Relaxed structures from a DFT study of Si on C's site at the Si core of the basal 90° Shockley partial in SiC (P63mc)

They can include metastable forms and reference structures, such as a clean host or a free molecule. Learned potentials proposed many of the starting structures, and made any amorphous part.

The defect in the dipole's cell (C447Si449, charge -2), relaxed in r2SCAN:
896
Lattice="19.5527 -20.1928 -1.5565 17.7566 20.1928 1.5522 0 0 12.3107" pbc="T T T"
Si 8.975 -2.385 -0.185
C 8.89 -5.505 -0.064
C 17.589 -17.961 -0.013
Si 19.378 -17.338 -0.005
C 19.462 -15.445 -0.01
Si 15.947 -14.793 -0.01
Si 21.248 -14.825 -0.012
C 15.976 -12.901 -0.011
C 21.291 -12.92 -0.012
Si 14.211 -12.276 -0.012
Si 19.519 -12.288 -0.011
Si 24.856 -12.314 -0.018
C 14.205 -10.401 -0.013
C 19.521 -10.394 -0.011
C 24.863 -10.403 -0.012
Si 12.431 -9.791 -0.015
Si 17.743 -9.766 -0.011
Si 23.081 -9.758 -0.012
Si 28.431 -9.771 -0.014
C 12.41 -7.917 -0.019
C 17.716 -7.873 -0.011
C 23.067 -7.847 -0.009
C 28.44 -7.846 -0.008
Si 8.883 -7.353 -0.036
Si 14.169 -7.283 -0.013
Si 19.485 -7.241 -0.009
Si 24.848 -7.204 -0.01
Si 30.243 -7.241 -0.003
C 14.127 -5.406 -0.009
C 19.428 -5.351 -0.007
C 24.812 -5.291 -0.003
C 30.278 -5.344 0.003
Si 10.644 -4.887 -0.02
Si 5.411 -4.81 -0.022
Si 15.871 -4.748 -0.007
Si 21.192 -4.706 -0.008
Si 32.091 -4.698 -0.006
Si 26.598 -4.624 0.025
C 10.653 -3.056 -0.01
C 5.495 -2.926 -0.019
C 15.769 -2.857 0.001
C 21.071 -2.81 -0.008
C 32.242 -2.79 0.018
Si 13.985 -2.253 0.003
Si 3.795 -2.234 0.01
Si 19.255 -2.197 -0.004
Si 24.585 -2.113 0.036
C 13.779 -0.366 0.027
C 19.043 -0.311 -0.001
C 36.025 -0.303 -0.005
C 26.47 -2.683 0.123
C 4.058 -0.345 0.071
Si 5.934 0.248 0.123
Si 11.985 0.23 0.071
Si 30.523 -2.039 0.155
Si 27.147 0.549 0.372
Si 9.401 0.207 1.201
C 8.074 -3.028 1.362
Si 25.062 0.538 1.408
C 8.964 2.096 1.413
C 20.239 -17.978 1.533
C 22.125 -15.465 1.529
C 16.811 -15.429 1.527
Si 23.924 -14.85 1.523
Si 18.59 -14.812 1.527
C 13.329 -12.879 1.528
C 18.63 -12.911 1.527
C 23.96 -12.939 1.523
Si 16.863 -12.282 1.527
Si 22.184 -12.296 1.526
C 11.549 -10.41 1.525
C 16.861 -10.397 1.527
C 22.19 -10.393 1.528
C 27.538 -10.413 1.524
Si 9.774 -9.808 1.523
Si 15.085 -9.777 1.527
Si 20.408 -9.762 1.528
Si 25.759 -9.756 1.525
C 9.764 -7.943 1.511
C 15.06 -7.893 1.525
C 20.386 -7.861 1.53
C 25.759 -7.831 1.528
Si 11.529 -7.326 1.525
Si 16.821 -7.257 1.529
Si 22.161 -7.227 1.53
Si 27.548 -7.188 1.531
C 6.259 -5.457 1.514
C 11.508 -5.464 1.528
C 16.767 -5.371 1.532
C 22.108 -5.331 1.532
C 27.555 -5.26 1.541
Si 8.031 -4.876 1.456
Si 13.24 -4.787 1.529
Si 18.52 -4.726 1.532
Si 23.879 -4.675 1.536
Si 29.394 -4.662 1.537
C 2.897 -2.872 1.541
C 13.166 -2.897 1.541
C 18.404 -2.833 1.536
Si 6.375 -2.355 1.526
Si 11.395 -2.309 1.526
Si 16.604 -2.216 1.542
Si 21.914 -2.173 1.542
Si 33.171 -2.173 1.548
C 21.672 -0.29 1.536
C 33.392 -0.28 1.511
Si 19.878 0.33 1.543
Si 35.181 0.342 1.527
Si 29.944 0.425 1.538
C 19.713 2.223 1.543
C 24.9 2.393 1.55
Si 5.18 2.797 1.541
Si 10.746 2.757 1.517
Si 16.145 2.821 1.545
Si 21.458 2.868 1.542
Si 31.864 2.902 1.542
C 5.252 4.698 1.536
C 10.688 4.659 1.53
C 16.065 4.712 1.542
C 21.391 4.753 1.546
C 31.926 4.787 1.544
Si 7.056 5.306 1.51
Si 12.466 5.313 1.538
Si 17.834 5.355 1.543
Si 28.427 5.457 1.546
C 7.082 7.228 1.527
C 12.446 7.223 1.541
C 17.798 7.25 1.543
C 23.117 7.286 1.548
C 28.427 7.323 1.542
Si 10.655 7.848 1.538
Si 16.013 7.868 1.543
Si 21.341 7.888 1.545
Si 26.653 7.914 1.548
C 10.659 9.764 1.543
C 16.008 9.763 1.543
C 21.329 9.766 1.542
C 26.644 9.776 1.538
Si 14.23 10.399 1.543
Si 19.558 10.397 1.543
Si 24.869 10.383 1.54
C 14.254 12.305 1.545
C 19.574 12.286 1.544
C 24.867 12.25 1.534
Si 16.042 12.929 1.545
Si 21.349 12.9 1.541
C 16.102 14.822 1.548
C 21.393 14.78 1.542
Si 17.898 15.45 1.549
C 23.737 -2.781 1.553
C 29.471 -2.763 1.596
Si 27.662 -2.085 1.604
C 11.152 -0.422 1.591
C 1.352 -0.316 1.55
C 16.383 -0.331 1.559
Si 3.156 0.307 1.569
Si 14.563 0.285 1.583
C 3.358 2.195 1.551
C 14.375 2.177 1.55
C 30.083 2.309 1.563
Si 26.657 2.994 1.603
C 26.662 4.85 1.573
Si 23.143 5.408 1.553
C 18.018 17.344 1.555
Si 16.274 17.998 1.554
C 28.164 -0.232 1.717
C 6.747 -0.522 1.759
C 8.278 -0.527 2.473
Si 8.809 -2.355 2.905
Si 8.883 -7.34 3.045
C 8.879 -5.48 3.019
Si 10.618 -4.831 3.049
Si 24.673 -2.116 3.046
C 24.397 -0.233 3.005
C 30.83 -0.245 3.021
Si 7.94 2.722 2.972
C 7.956 4.642 3.026
C 17.581 -17.963 3.065
Si 19.371 -17.34 3.065
C 19.458 -15.446 3.067
Si 15.954 -14.784 3.066
Si 21.246 -14.822 3.068
C 15.982 -12.896 3.067
C 21.289 -12.918 3.065
Si 14.213 -12.278 3.068
Si 19.517 -12.288 3.067
Si 24.859 -12.312 3.059
C 14.207 -10.403 3.066
C 19.52 -10.394 3.067
C 24.867 -10.397 3.064
Si 12.433 -9.796 3.064
Si 17.742 -9.767 3.067
Si 23.084 -9.755 3.066
Si 28.432 -9.762 3.063
C 12.416 -7.927 3.059
C 17.715 -7.874 3.067
C 23.073 -7.843 3.067
C 28.442 -7.832 3.072
Si 14.171 -7.284 3.063
Si 19.484 -7.242 3.068
Si 24.856 -7.197 3.068
Si 30.239 -7.213 3.076
C 14.129 -5.407 3.064
C 19.427 -5.352 3.071
C 24.828 -5.285 3.068
C 30.27 -5.299 3.086
Si 5.412 -4.817 3.064
Si 15.87 -4.746 3.07
Si 21.19 -4.707 3.072
Si 32.095 -4.7 3.075
Si 26.621 -4.615 3.073
C 5.502 -2.942 3.072
C 10.575 -2.937 3.056
C 15.765 -2.854 3.078
C 21.062 -2.816 3.077
C 32.198 -2.803 3.082
C 26.569 -2.683 3.078
Si 3.792 -2.245 3.08
Si 13.976 -2.247 3.085
Si 19.251 -2.198 3.077
Si 30.42 -2.111 3.1
C 3.979 -0.351 3.11
C 13.694 -0.366 3.14
C 19.033 -0.314 3.075
C 36.018 -0.301 3.078
Si 5.766 0.245 3.144
Si 0.517 0.327 3.096
Si 17.236 0.312 3.087
Si 22.542 0.362 3.052
Si 32.576 0.366 3.053
C 6.069 2.134 3.067
C 11.657 2.119 3.086
C 17.061 2.205 3.082
C 22.345 2.25 3.082
C 32.715 2.26 3.075
C 27.521 2.378 3.146
Si 2.489 2.829 3.091
Si 13.446 2.781 3.089
Si 18.816 2.844 3.08
Si 24.064 2.933 3.102
Si 34.495 2.875 3.077
Si 29.274 3.005 3.093
C 13.375 4.68 3.08
C 18.737 4.732 3.081
C 24.026 4.804 3.101
C 29.299 4.857 3.084
Si 9.757 5.275 3.065
Si 15.154 5.333 3.082
Si 20.497 5.375 3.083
Si 25.782 5.444 3.107
Si 31.075 5.438 3.082
C 9.761 7.204 3.075
C 15.124 7.236 3.082
C 20.462 7.264 3.083
C 25.77 7.312 3.091
Si 7.979 7.859 3.07
Si 13.335 7.855 3.082
Si 18.682 7.878 3.082
Si 23.995 7.904 3.086
Si 29.313 7.918 3.082
C 13.336 9.76 3.083
C 18.673 9.764 3.081
C 23.984 9.771 3.08
Si 11.556 10.406 3.085
Si 16.899 10.398 3.082
Si 22.212 10.391 3.081
C 11.577 12.32 3.094
C 16.922 12.295 3.083
C 22.219 12.27 3.079
Si 13.371 12.944 3.087
Si 18.702 12.918 3.083
Si 23.992 12.869 3.073
C 13.422 14.843 3.089
C 18.759 14.806 3.086
Si 20.543 15.429 3.084
Si 15.234 15.464 3.09
C 15.366 17.36 3.1
Si 18.922 17.983 3.094
Si 11.816 0.22 3.186
Si 27.881 0.565 3.437
Si 8.337 0.216 4.295
C 8.06 -3.007 4.496
Si 29.973 0.546 4.469
C 8.794 2.081 4.502
C 20.237 -17.975 4.605
Si 22.044 -17.355 4.611
C 22.124 -15.461 4.603
C 16.81 -15.432 4.606
Si 23.921 -14.853 4.596
Si 18.592 -14.808 4.607
C 13.326 -12.888 4.607
C 18.63 -12.91 4.606
C 23.96 -12.937 4.597
Si 16.863 -12.281 4.607
Si 22.184 -12.296 4.602
C 11.55 -10.41 4.603
C 16.86 -10.396 4.606
C 22.191 -10.392 4.604
C 27.539 -10.409 4.599
Si 9.774 -9.809 4.598
Si 15.085 -9.775 4.605
Si 20.409 -9.761 4.605
Si 25.76 -9.752 4.602
C 9.765 -7.946 4.583
C 15.059 -7.891 4.604
C 20.389 -7.858 4.606
C 25.76 -7.827 4.607
Si 11.528 -7.323 4.589
Si 16.82 -7.257 4.606
Si 22.167 -7.221 4.607
Si 27.545 -7.177 4.611
C 6.26 -5.463 4.597
C 11.506 -5.459 4.582
C 16.766 -5.371 4.609
C 22.12 -5.323 4.608
C 27.536 -5.242 4.624
Si 8.022 -4.867 4.556
Si 13.246 -4.798 4.603
Si 18.519 -4.726 4.61
Si 23.899 -4.667 4.607
Si 29.345 -4.609 4.608
C 2.904 -2.867 4.62
C 13.18 -2.919 4.613
C 18.399 -2.834 4.613
C 23.801 -2.764 4.6
C 29.342 -2.634 4.604
Si 11.414 -2.364 4.625
Si 6.379 -2.295 4.608
Si 16.603 -2.216 4.617
Si 21.939 -2.172 4.604
Si 33.145 -2.172 4.608
C 1.373 -0.317 4.641
C 16.395 -0.331 4.624
C 21.681 -0.291 4.581
C 33.374 -0.281 4.606
Si 14.588 0.287 4.64
Si 19.881 0.328 4.603
Si 35.173 0.342 4.619
Si 25.113 0.39 4.601
C 3.372 2.19 4.634
C 14.39 2.18 4.623
C 19.711 2.221 4.617
C 24.951 2.288 4.632
C 30.14 2.396 4.618
Si 10.676 2.684 4.597
Si 5.202 2.785 4.631
Si 16.153 2.824 4.621
Si 21.455 2.866 4.618
Si 31.895 2.939 4.618
C 10.654 4.618 4.61
C 5.259 4.689 4.615
C 16.069 4.714 4.619
C 21.389 4.753 4.621
C 26.662 4.835 4.649
C 31.943 4.812 4.619
Si 7.063 5.293 4.587
Si 12.449 5.293 4.617
Si 17.836 5.356 4.62
Si 23.138 5.417 4.628
Si 28.426 5.452 4.631
C 7.085 7.221 4.605
C 12.438 7.212 4.618
C 17.799 7.251 4.621
C 23.114 7.292 4.624
C 28.426 7.32 4.623
Si 10.652 7.849 4.615
Si 16.014 7.868 4.62
Si 21.339 7.891 4.622
Si 26.653 7.914 4.627
C 10.657 9.765 4.62
C 16.009 9.762 4.621
C 21.328 9.767 4.62
C 26.644 9.775 4.616
Si 14.231 10.4 4.621
Si 19.558 10.396 4.621
Si 24.87 10.385 4.617
C 14.257 12.306 4.624
C 19.574 12.285 4.621
C 24.867 12.255 4.611
Si 16.045 12.928 4.624
Si 21.348 12.898 4.619
C 16.105 14.82 4.627
C 21.393 14.777 4.62
Si 17.9 15.452 4.627
C 18.023 17.348 4.636
Si 16.278 17.998 4.635
Si 27.38 -2.061 4.673
C 6.594 -0.402 4.687
Si 3.185 0.302 4.665
Si 26.666 2.972 4.674
C 11.022 -0.535 4.835
C 26.891 -0.228 4.796
C 9.481 -0.554 5.513
Si 8.975 -2.384 5.97
C 17.589 -17.961 6.139
Si 19.378 -17.338 6.148
C 19.462 -15.445 6.144
Si 15.947 -14.793 6.145
Si 21.248 -14.825 6.142
C 15.976 -12.901 6.144
C 21.291 -12.919 6.143
Si 14.211 -12.276 6.144
Si 19.519 -12.288 6.143
Si 24.857 -12.31 6.136
C 14.205 -10.401 6.143
C 19.521 -10.394 6.143
C 24.866 -10.396 6.14
Si 12.43 -9.791 6.141
Si 17.743 -9.766 6.144
Si 23.084 -9.754 6.142
Si 28.432 -9.763 6.139
C 12.41 -7.917 6.136
C 17.716 -7.873 6.144
C 23.073 -7.842 6.145
C 28.442 -7.832 6.146
Si 8.883 -7.353 6.12
Si 14.169 -7.283 6.143
Si 19.485 -7.241 6.145
Si 24.856 -7.196 6.146
Si 30.239 -7.213 6.136
C 8.89 -5.505 6.092
C 14.126 -5.406 6.146
C 19.428 -5.351 6.147
C 30.269 -5.298 6.13
Si 10.644 -4.887 6.136
Si 5.412 -4.811 6.134
Si 15.87 -4.748 6.149
Si 21.193 -4.706 6.145
Si 32.089 -4.691 6.141
C 10.653 -3.056 6.146
C 5.496 -2.926 6.136
C 21.069 -2.811 6.14
C 32.179 -2.782 6.134
Si 19.253 -2.197 6.148
Si 30.381 -2.105 6.098
C 24.225 -0.257 6.104
C 36.03 -0.304 6.146
C 30.648 -0.211 6.072
Si 22.48 0.353 6.129
Si 32.512 0.377 6.123
C 11.683 2.121 6.141
Si 7.948 2.72 6.09
C 7.958 4.644 6.126
Si 9.758 5.281 6.144
Si 7.98 7.862 6.146
C 24.826 -5.283 6.153
Si 26.618 -4.614 6.186
C 15.768 -2.857 6.156
C 26.562 -2.682 6.245
Si 13.985 -2.253 6.158
Si 3.797 -2.234 6.166
Si 24.634 -2.113 6.168
C 13.778 -0.366 6.182
C 4.059 -0.345 6.227
C 19.042 -0.312 6.151
Si 11.985 0.23 6.226
Si 0.51 0.328 6.164
Si 17.231 0.311 6.165
C 6.101 2.141 6.183
C 17.059 2.204 6.162
C 22.338 2.249 6.152
C 32.703 2.26 6.153
C 27.513 2.355 6.227
Si 13.458 2.794 6.153
Si 18.816 2.841 6.158
Si 24.061 2.935 6.155
Si 34.486 2.867 6.156
Si 29.269 2.959 6.171
C 13.38 4.687 6.155
C 18.736 4.73 6.159
C 24.025 4.805 6.159
C 29.291 4.829 6.166
Si 15.157 5.336 6.156
Si 20.497 5.373 6.16
Si 25.784 5.441 6.182
Si 31.066 5.424 6.159
C 9.761 7.207 6.152
C 15.125 7.238 6.158
C 20.462 7.263 6.16
C 25.769 7.31 6.168
Si 13.334 7.856 6.156
Si 18.683 7.878 6.16
Si 23.995 7.903 6.163
Si 29.314 7.918 6.16
C 13.335 9.76 6.158
C 18.674 9.764 6.16
C 23.984 9.77 6.157
Si 11.556 10.408 6.158
Si 16.9 10.397 6.16
Si 22.212 10.39 6.158
C 11.578 12.323 6.162
C 16.924 12.294 6.161
C 22.219 12.269 6.157
Si 13.373 12.944 6.163
Si 18.703 12.918 6.161
Si 23.992 12.866 6.152
C 13.426 14.843 6.167
C 18.761 14.806 6.163
Si 20.545 15.431 6.162
Si 15.234 15.465 6.165
C 15.352 17.362 6.169
Si 18.93 17.983 6.175
Si 5.935 0.248 6.279
Si 27.169 0.536 6.532
Si 9.401 0.207 7.356
C 8.074 -3.028 7.518
Si 8.031 -4.876 7.612
C 29.471 -2.762 7.626
C 33.392 -0.279 7.647
Si 25.069 0.534 7.563
C 8.964 2.095 7.568
C 20.239 -17.978 7.687
C 22.125 -15.465 7.684
C 16.815 -15.423 7.682
Si 23.924 -14.85 7.677
Si 18.592 -14.809 7.682
C 13.329 -12.881 7.684
C 18.632 -12.91 7.683
C 23.96 -12.939 7.675
Si 16.863 -12.282 7.682
Si 22.184 -12.296 7.68
C 11.55 -10.41 7.681
C 16.861 -10.397 7.682
C 22.19 -10.393 7.681
C 27.538 -10.413 7.676
Si 9.774 -9.808 7.678
Si 15.086 -9.778 7.682
Si 20.408 -9.762 7.682
Si 25.759 -9.756 7.68
C 9.764 -7.943 7.666
C 15.06 -7.894 7.68
C 20.386 -7.861 7.683
C 25.759 -7.831 7.685
Si 11.529 -7.325 7.681
Si 16.821 -7.257 7.683
Si 22.161 -7.227 7.683
Si 27.549 -7.188 7.692
C 6.259 -5.457 7.67
C 11.508 -5.464 7.684
C 16.767 -5.371 7.686
C 22.108 -5.331 7.685
C 27.556 -5.261 7.705
Si 13.24 -4.787 7.684
Si 18.52 -4.726 7.686
Si 23.88 -4.676 7.686
Si 29.395 -4.662 7.682
C 2.897 -2.872 7.696
C 13.166 -2.897 7.697
C 18.404 -2.833 7.689
C 23.74 -2.781 7.676
Si 6.375 -2.355 7.681
Si 11.395 -2.309 7.681
Si 16.604 -2.216 7.696
Si 21.915 -2.174 7.681
Si 33.171 -2.171 7.661
C 11.152 -0.422 7.747
C 1.353 -0.316 7.705
C 16.383 -0.331 7.713
C 21.672 -0.29 7.681
Si 3.157 0.307 7.725
Si 14.563 0.285 7.738
Si 19.879 0.33 7.693
Si 35.182 0.343 7.671
Si 29.937 0.431 7.663
C 3.358 2.195 7.706
C 14.375 2.177 7.705
C 19.714 2.223 7.696
C 30.083 2.312 7.703
C 24.905 2.389 7.708
Si 5.18 2.797 7.696
Si 10.746 2.757 7.672
Si 16.145 2.821 7.7
Si 21.458 2.868 7.693
Si 31.863 2.903 7.692
C 5.252 4.699 7.691
C 10.687 4.659 7.685
C 16.065 4.712 7.697
C 21.391 4.753 7.699
C 26.664 4.845 7.73
C 31.926 4.787 7.697
Si 7.056 5.307 7.665
Si 12.466 5.313 7.693
Si 17.834 5.355 7.698
Si 23.143 5.408 7.704
Si 28.427 5.455 7.704
C 7.082 7.229 7.681
C 12.446 7.223 7.696
C 17.798 7.25 7.698
C 23.117 7.286 7.701
C 28.427 7.322 7.699
Si 10.654 7.849 7.692
Si 16.013 7.868 7.698
Si 21.341 7.888 7.699
Si 26.653 7.914 7.704
C 10.657 9.765 7.695
C 16.009 9.762 7.699
C 21.329 9.766 7.697
C 26.644 9.776 7.693
Si 14.231 10.398 7.698
Si 19.559 10.396 7.698
Si 24.869 10.383 7.695
C 14.258 12.303 7.699
C 19.575 12.286 7.699
C 24.867 12.25 7.69
Si 16.045 12.927 7.7
Si 21.349 12.899 7.697
C 16.106 14.819 7.702
C 21.394 14.78 7.698
Si 17.9 15.449 7.703
C 18.024 17.343 7.706
Si 16.282 17.996 7.701
Si 27.662 -2.088 7.765
Si 26.663 2.987 7.762
C 6.747 -0.522 7.915
C 28.166 -0.237 7.897
C 8.278 -0.527 8.629
Si 30.559 -2.032 9.04
Si 8.809 -2.355 9.061
C 30.871 -0.181 9.124
Si 7.94 2.722 9.127
C 17.585 -17.959 9.22
Si 19.373 -17.339 9.22
C 19.46 -15.444 9.222
Si 15.955 -14.784 9.221
Si 21.247 -14.822 9.223
C 15.982 -12.896 9.223
C 21.29 -12.918 9.219
Si 14.213 -12.279 9.224
Si 19.518 -12.287 9.222
Si 24.857 -12.316 9.212
C 14.207 -10.404 9.222
C 19.521 -10.394 9.222
C 24.864 -10.404 9.216
Si 12.433 -9.796 9.219
Si 17.742 -9.767 9.222
Si 23.082 -9.759 9.22
Si 28.431 -9.77 9.217
C 12.416 -7.927 9.214
C 17.715 -7.874 9.222
C 23.067 -7.848 9.222
C 28.44 -7.847 9.226
Si 8.883 -7.34 9.2
Si 14.171 -7.284 9.218
Si 19.484 -7.242 9.223
Si 24.848 -7.205 9.224
Si 30.244 -7.243 9.213
C 8.879 -5.48 9.175
C 14.13 -5.407 9.219
C 19.427 -5.352 9.225
C 24.814 -5.295 9.224
C 30.282 -5.349 9.211
Si 5.412 -4.817 9.22
Si 10.618 -4.831 9.204
Si 15.87 -4.746 9.225
Si 21.19 -4.707 9.225
Si 32.096 -4.704 9.222
Si 26.601 -4.627 9.234
C 5.501 -2.942 9.228
C 10.575 -2.937 9.211
C 15.766 -2.854 9.233
C 21.066 -2.814 9.224
C 32.257 -2.805 9.199
C 26.482 -2.685 9.204
Si 3.791 -2.245 9.236
Si 13.977 -2.247 9.241
Si 19.253 -2.198 9.229
Si 24.625 -2.117 9.179
C 19.033 -0.313 9.227
C 36.013 -0.299 9.228
C 24.37 -0.229 9.154
Si 0.514 0.327 9.249
Si 17.236 0.312 9.241
Si 22.528 0.364 9.2
Si 32.603 0.394 9.191
C 6.068 2.133 9.222
C 11.657 2.119 9.241
C 17.061 2.205 9.237
C 22.339 2.252 9.234
C 32.727 2.277 9.227
Si 2.489 2.829 9.246
Si 13.446 2.781 9.244
Si 18.816 2.844 9.233
Si 34.503 2.884 9.231
Si 29.279 2.992 9.249
C 7.956 4.642 9.181
C 13.375 4.68 9.235
C 18.737 4.732 9.236
C 29.302 4.849 9.24
Si 9.757 5.275 9.22
Si 15.154 5.333 9.237
Si 20.497 5.375 9.237
Si 31.075 5.436 9.238
C 9.761 7.204 9.23
C 15.124 7.236 9.237
C 20.462 7.264 9.238
C 25.769 7.311 9.246
Si 7.979 7.859 9.224
Si 13.335 7.855 9.237
Si 18.682 7.878 9.237
Si 23.994 7.904 9.24
Si 29.314 7.917 9.238
C 13.336 9.759 9.237
C 18.673 9.764 9.237
C 23.984 9.77 9.235
Si 11.556 10.405 9.231
Si 16.899 10.398 9.238
Si 22.212 10.391 9.236
C 11.578 12.319 9.228
C 16.922 12.295 9.239
C 22.219 12.27 9.235
Si 13.371 12.944 9.235
Si 18.702 12.918 9.239
Si 23.992 12.869 9.228
C 13.422 14.844 9.235
C 18.759 14.806 9.242
Si 20.544 15.429 9.24
Si 15.234 15.464 9.238
C 15.366 17.36 9.231
Si 18.922 17.983 9.248
C 3.977 -0.351 9.266
C 13.694 -0.366 9.295
Si 5.765 0.245 9.3
Si 11.817 0.22 9.342
C 27.527 2.368 9.307
Si 24.056 2.941 9.251
C 24.023 4.81 9.252
Si 25.781 5.443 9.261
Si 27.879 0.549 9.612
Si 8.336 0.216 10.451
Si 29.994 0.507 10.634
C 9.765 -7.946 10.739
Si 11.528 -7.323 10.744
C 11.506 -5.459 10.737
Si 8.022 -4.867 10.711
C 8.059 -3.007 10.651
Si 29.263 -2.55 10.749
C 21.674 -0.289 10.736
C 8.794 2.081 10.658
Si 7.063 5.292 10.741
C 20.236 -17.975 10.762
Si 22.043 -17.355 10.767
C 22.124 -15.461 10.759
C 16.814 -15.428 10.762
Si 23.921 -14.854 10.752
Si 18.594 -14.806 10.763
C 13.326 -12.89 10.763
C 18.631 -12.909 10.761
C 23.96 -12.939 10.753
Si 16.863 -12.281 10.762
Si 22.184 -12.297 10.758
C 11.551 -10.411 10.758
C 16.861 -10.396 10.761
C 22.19 -10.395 10.76
C 27.536 -10.416 10.754
Si 9.775 -9.81 10.754
Si 15.086 -9.775 10.76
Si 20.408 -9.762 10.761
Si 25.751 -9.767 10.758
C 15.059 -7.891 10.759
C 20.386 -7.86 10.762
C 25.741 -7.854 10.762
Si 16.821 -7.257 10.761
Si 22.163 -7.224 10.762
Si 27.519 -7.218 10.767
C 6.259 -5.463 10.752
C 16.767 -5.371 10.764
C 22.112 -5.326 10.764
C 27.491 -5.313 10.779
Si 13.246 -4.798 10.758
Si 29.33 -4.807 10.76
Si 18.52 -4.726 10.765
Si 23.888 -4.671 10.762
C 2.899 -2.867 10.776
C 13.18 -2.919 10.768
C 18.403 -2.833 10.769
C 23.782 -2.764 10.756
Si 11.415 -2.364 10.781
Si 6.378 -2.295 10.763
Si 16.605 -2.216 10.772
Si 21.929 -2.17 10.759
Si 33.151 -2.161 10.763
Si 27.094 -1.974 10.835
C 6.593 -0.402 10.842
C 1.368 -0.317 10.796
C 16.397 -0.33 10.779
C 33.375 -0.269 10.759
Si 3.182 0.302 10.82
Si 14.589 0.287 10.795
Si 19.876 0.329 10.758
Si 35.175 0.345 10.773
Si 25.052 0.43 10.753
C 3.37 2.19 10.789
C 14.391 2.18 10.778
C 19.708 2.222 10.772
C 24.93 2.313 10.786
C 30.145 2.374 10.774
Si 10.676 2.684 10.752
Si 5.201 2.785 10.786
Si 16.153 2.824 10.776
Si 21.45 2.869 10.772
Si 31.898 2.936 10.775
Si 26.66 2.972 10.827
C 10.654 4.618 10.765
C 5.259 4.689 10.77
C 16.069 4.714 10.775
C 21.388 4.754 10.776
C 26.66 4.834 10.803
C 31.943 4.81 10.774
Si 12.449 5.293 10.772
Si 17.837 5.356 10.775
Si 23.136 5.42 10.782
Si 28.427 5.446 10.787
C 7.085 7.22 10.759
C 12.438 7.211 10.773
C 17.8 7.251 10.776
C 23.113 7.294 10.779
C 28.427 7.316 10.778
Si 10.653 7.848 10.769
Si 16.014 7.869 10.775
Si 21.339 7.891 10.777
Si 26.653 7.913 10.781
C 10.659 9.765 10.772
C 16.008 9.763 10.776
C 21.328 9.768 10.775
C 26.644 9.774 10.771
Si 14.23 10.401 10.776
Si 19.557 10.397 10.776
Si 24.87 10.384 10.772
C 14.254 12.308 10.777
C 19.573 12.285 10.777
C 24.868 12.254 10.767
Si 16.043 12.93 10.778
Si 21.348 12.898 10.775
C 16.102 14.824 10.78
C 21.392 14.778 10.776
Si 17.898 15.453 10.781
C 18.018 17.349 10.787
Si 16.27 18 10.782
C 26.795 -0.157 10.946
C 11.023 -0.535 10.991
C 9.481 -0.554 11.668
Si 7.948 2.72 12.246
C 24.202 -0.251 12.267
C 30.716 -0.16 12.279
Si 0.507 0.328 12.321
Si 17.232 0.311 12.322
Si 22.464 0.357 12.291
Si 32.541 0.399 12.295
C 6.101 2.141 12.338
C 11.683 2.121 12.297
C 17.059 2.204 12.318
C 22.33 2.252 12.309
C 32.716 2.274 12.313
Si 13.459 2.794 12.308
Si 18.816 2.841 12.315
Si 24.05 2.945 12.313
Si 29.272 2.946 12.327
Si 34.494 2.874 12.313
C 7.958 4.644 12.281
C 13.381 4.687 12.311
C 18.736 4.73 12.315
C 24.021 4.812 12.316
C 29.293 4.82 12.322
Si 9.758 5.281 12.3
Si 15.157 5.336 12.312
Si 20.497 5.374 12.316
Si 25.782 5.443 12.336
Si 31.066 5.421 12.315
C 9.762 7.207 12.307
C 15.125 7.237 12.313
C 20.462 7.263 12.316
C 25.769 7.311 12.322
Si 7.979 7.858 12.302
Si 13.335 7.855 12.311
Si 18.682 7.878 12.315
Si 23.994 7.904 12.318
Si 29.314 7.918 12.314
C 13.336 9.758 12.313
C 18.673 9.765 12.315
C 23.984 9.77 12.312
Si 11.557 10.403 12.313
Si 16.899 10.398 12.315
Si 22.212 10.391 12.313
C 11.578 12.315 12.317
C 16.921 12.296 12.317
C 22.219 12.269 12.313
Si 13.369 12.945 12.318
Si 18.702 12.919 12.316
Si 23.992 12.866 12.307
C 13.422 14.848 12.321
C 18.759 14.807 12.318
Si 20.543 15.431 12.318
Si 15.231 15.469 12.321
C 15.353 17.367 12.324
Si 18.923 17.984 12.33
C 27.508 2.36 12.381
